{"formula": "Ta3AlC2 MAX phase", "xc": "r2SCAN meta-GGA", "energy of formation [eV/atom]": -0.65}
{"formula": "RbLiGeO3", "sg": "P2_1", "xc": "r2SCAN meta-GGA", "volume [Å³/atom]": 15.4}
{"formula": "La3MoO6(BO3)", "sg": "P6_3", "xc": "HSE06 hybrid DFT", "computed band gap [eV]": 3.90}
{"formula": "ordered Ta0.5Nb0.5S2", "sg": "P-3m1", "xc": "r2SCAN, from the optical spectrum", "plasma energy of the free electrons [eV]": 4.45}
{"formula": "La2C3 (lanthanum sesquicarbide)", "sg": "I4/mmm", "xc": "r2SCAN+rVV10", "net moment [μB/atom]": 0.00}
{"formula": "Tl2CdSnSe4", "sg": "I-42m", "xc": "r2SCAN+rVV10", "remark": "without LO-TO splitting", "top optical phonon [cm-1]": 241}
{"formula": "MgIr2Al", "sg": "Fm-3m", "case": "ISPIN = 1", "xc": "r2SCAN meta-GGA", "density [g/cm³]": 12.98, "states at Fermi level [per eV per atom]": 0.233}
{"formula": "Ca4MgTl5", "sg": "P4/mmm", "xc": "r2SCAN meta-GGA", "density [g/cm³]": 7.26, "energy above competing phases [meV/atom]": 17, "cohesive energy [eV/atom]": 2.48, "states at Fermi level [per eV per atom]": 0.46}